Calculated properties

Calculations on the reaction Si(CH3)2(OC(CF3)(CHC(CF3)(O)))* → hfac* + Si(CH3)2* on Ru(0001) (hfac: hexafluoroacetylacetonate) with r²SCAN+rVV10//rev-vdW-DF2 (remark: not checked against measurements) yield a reaction energy (each species adsorbed separately) of 0.03 eV.